Simulation summary

- Ni2Co8Pt (C2/m): GGA-PBEsol V/N 10.9 A^3/atom